Computed values

When Mg4Zn4Se7Te in P3m1 is calculated with PET-OMat-S (machine-learned potential), the elastic constant C44 is 15.55 GPa, the Poisson's ratio (Hill average) is 0.324, the longitudinal speed of sound in a polycrystal is 4.176 km/s, the transverse speed of sound in a polycrystal is 2.130 km/s and the elastic Debye temperature is 239.5 K.

When CaAgBi in #194 is calculated with r2SCAN meta-GGA, the lattice constant a is 4.839 Å, the lattice constant c is 8.085 Å, the density is 7.229 g/cm³ and the mean distance to the nearest neighbour is 3.012 Å.

When Cr2AgS4 in #227 (parallel spin alignment) is calculated with AM05, the net moment is 0.72 μB/atom.

We ran PET-OMAD-S (machine-learned potential) on W2Ta3C5 in #166 and found that its lowest optical phonon at the zone centre (negative if imaginary) is 57.23 cm⁻¹.

We ran DFT (PBEsol) on orthorhombic NiGe (ε_[001] = -0.5%, uniaxial) and found that its calculated band gap is 0.00 eV.

We ran PET-OMat-S (machine-learned potential) on TeS2 in #164 (remark: doubtful: it includes the strain energy of another functional's geometry) and found that its energy relative to the P212121 structure is -74.54 meV/atom.

We ran LDA+SOC on YbPd2Pt in #123 (ε_biax = +1.6% in the (001) plane) and found that its volume is 16.1 Å³/atom.

When Ba6SSe3Te2 in #12 is calculated with r2SCAN meta-GGA, the calculated smallest direct gap is 2.168 eV.